Computed values

Calculations on MoFr2OCl5 in I4mm with PBEsol yield a reciprocal of the direction-averaged inverse hole effective mass of 2.877 m0, a VRH shear modulus G of 5.54 GPa, an isotropic Young's modulus in the Voigt–Reuss–Hill (VRH) scheme of 14.17 GPa, an elastic stiffness constant C11 of 16.70 GPa, an elastic stiffness constant C12 of 5.62 GPa and an elastic stiffness constant C13 of 8.51 GPa.

With HSE06, we obtain for AuNi4 in C2/m (remark: doubtful: the cell isn't fully relaxed) a theoretical bandgap of 0.0 eV.

Calculations on TaN2F4 in P-1 (under uniaxial strain of +3% in the [001] direction) with LDA yield a density of electronic states g(E) within roughly 0.2 eV on either side of the Fermi level of 0.668 states/eV per atom.

With EAM (force field), we obtain for CuTaTi in P4/nmm (pressurized to 9 GPa) (remark: without LO-TO splitting) a highest optical phonon frequency at Γ of 280 1/cm.

Calculations on Ti3Mo3AgCu in R3 with PBEsol yield a formation energy per atom of 0.0 eV per atom.

Experimentally, Mn2B (CuAl2 type (C16), I4/mcm) at ambient pressure has a = 5.15, c = 4.21 Å. Experimentally, Mn2B (tetragonal, I4/mcm) at ambient pressure has a density of 7.2 g/cm³ (298 K). With r2SCAN, we obtain for dimanganese boride in I4/mcm (pressurized to 8 GPa) a lattice parameter a of 4.986 Å, a c-axis lattice parameter of 4.039 Å, a mass density of 7.984 g cm⁻³, a nearest-neighbor distance averaged over all atoms of 2.094 Å and a ⟨d⟩ from the Mn site to its 15 NNs of 2.429 Å.

Calculations on NiAu2In in P4/mmm with PBEsol yield a Debye temperature from elastic constants of 203.8 K.

With r²SCAN+D3(BJ), we obtain for MgCaLi2BrCl5 in P1 an average high-frequency dielectric constant of 2.854 and an orientationally averaged refractive index in the long-wavelength limit of 1.689.